Simulation summary

## freestanding (100)-oriented HfO2 thin film 6 cation layers thick, cut from the ferroelectric orthorhombic Pca2_1 phase, polar axis c, bare 1×2 supercell (51 Å²), 1 La_Hf and 1 F_O in the second cation layer
LDA on r2SCAN+rVV10 geometries results
remark: not checked against measurements
solution energy of La taking up hexagonal La2O3 and HF and giving off monoclinic HfO2 and H2O: -0.672 eV per La
change in vacuum-level discontinuity on dopant incorporation (surface near the dopants minus remote surface): -0.30 eV

## freestanding ZrO2 membrane with (111) faces and 6 cation layers, derived from the monoclinic P21/c polymorph, unpassivated, 49 Å² cell containing 2 La_Zr and 1 oxygen vacancy, dopants in the second cation layer from the surface
PBEsol on r2SCAN+rVV10 geometries results
remark: not checked against measurements
La dissolution energy from hexagonal-phase La2O3, with monoclinic ZrO2 as by-product: 0.073 eV per La
change in vacuum-level discontinuity on dopant incorporation (surface near the dopants minus remote surface): -0.58 eV

## freestanding (111) film of cubic-phase CeO2 (fluorite, space group Fm-3m) with a thickness of 6 cation layers, (1×2) surface supercell, unpassivated, 2 La_Ce + 1 V_O per 102 Å², dopants in the central layers
r2SCAN+rVV10 results
remark: not checked against measurements
solution energy (taking up hexagonal La2O3 and giving off fluorite CeO2): 0.265 eV per La
unsigned change in vacuum-level step relative to the undoped film: 0.12 eV

## freestanding Hf0.5Zr0.5O2 membrane with (001) faces and 6 cation layers, derived from the monoclinic P21/c polymorph, alternate Hf and Zr planes, 2×1 cell, no passivation, 2 La for Hf and 1 V_O per 53 Å² of cell area, dopants in the topmost cation layer of the face with the lower vacuum level before doping
one-shot HSE06 on r2SCAN+rVV10 orbitals and geometries results
remark: not checked against measurements; includes a lasting rearrangement of the host
La dissolution energy from hexagonal-phase La2O3, with monoclinic HfO2 as by-product: -0.798 eV per La

## freestanding (110)-oriented rutile GeO2 (P42/mnm) film 6 cation layers thick, (2×1) surface supercell, unpassivated, 2 La_Ge + 1 V_O per 36 Å², dopants in the central layers
r2SCAN on r2SCAN+rVV10 geometries results
remark: not checked against measurements
solution energy (taking up hexagonal La2O3 and giving off rutile GeO2): 0.545 eV per La
unsigned change in vacuum-level step relative to the undoped film: 1.76 eV